Au2HgGeS3Se [Cm] by hybrid DFT (HSE06) (remark: doubtful: it relaxed to a cell whose proportions differ from the given one's by over 8%) => computed smallest direct gap 1.516 eV, harmonic average of the effective mass of holes over crystal directions 0.530 m0
In3AlAs2Sb2 [P-4m2], under uniaxial strain of +1.2% in the [100] direction by hybrid DFT (HSE06) => computed smallest direct gap 0.501 eV
low-temperature monoclinic BaBiO3 [P2_1/c], under +3.6% shear between [010] and [100] by SOGGA (remark: doubtful: the gap is so narrow that the bands may be crossed or inverted) => computed smallest direct gap 0.883 eV
Mg3Cd2HgSe6 [P3m1] by GLLB-SC => computed smallest direct gap 1.659 eV
HAlTeO5 [C2/c] by hybrid DFT (HSE06) => computed smallest direct gap 3.770 eV
MgSn5O6 [P4mm], biaxial ε∥ = -1%, (001) plane by HSE06@PBE => computed smallest direct gap 1.937 eV
Ge2SnSiO8 [Pmmm], under uniaxial strain of -1% in the [001] direction by GW (G0W0 from PBEsol) => computed smallest direct gap 3.868 eV
Cs2UO4 [I4/mmm], +2.25% biaxial strain in the (001) plane by PBE0+SOC => computed smallest direct gap 4.208 eV